## otherwise clean (110)-oriented GaAs surface, reaction Ga(CH3)2* → GaCH3* + CH3(g) (desorption of a radical) at a surface As atom, 1.35 nm² cell
r2SCAN+rVV10 results
length of the Ga-C bond before it breaks: 1.96 Å

## a-InGaZnO₄ surface, OH coverage 6.9 nm⁻², reaction O-H* + O-Zr(C5H5)(NMe2)2* → (O)2Zr(C5H5)(NMe2)* + HNMe2 (later ligand exchange; following O-H* + ZrCp(NMe2)3 → O-Zr(C5H5)(NMe2)2* + HNMe2; the grafted Zr is bonded to two O of the surface), 1.16 nm² cell
transition-state theory on RPBE//r2SCAN+rVV10 results
remark: r2SCAN+rVV10 missed its lab check on barriers; a higher saddle may lie on the way; may be largely strain; one patch of a glass that a learned potential made; the products lie above the transition state
log k (base 10, s⁻¹), 100 °C: -4.0
log k (base 10, s⁻¹), 200 °C: -0.5
log k (base 10, s⁻¹), 300 °C: 1.8
log k (base 10, s⁻¹), 400 °C: 3.4

## α-cristobalite SiO₂(101) with 4.9 ≡Si-OH per nm² (one OH per surface Si bearing it), etch step (*O)3Si(OH) + HF(g) → (*O)3SiF + H2O(g) (HF replacing OH, with a neighbouring group of the surface as the proton's relay), 1.63 nm² cell
ωB97M-V//r2SCAN+rVV10 with a CCSD(T) cluster correction results
remark: r2SCAN+rVV10 missed its lab check on barriers
forward activation barrier starting from the adsorbed reactant: 1.92 eV
TS energy relative to separated reactants: 1.31 eV
reverse reaction barrier with the products still adsorbed: 1.80 eV

## amorphous InGaO_x (In/Ga = 3/1), O atom (bonded to 3 In at 2.06 to 2.13 Å), defect-free, quenched sample 2
r2SCAN with semicore states results
remark: such values missed their lab check; a learned potential made the glass
NQCC C_Q for ¹⁷O: 3.22 MHz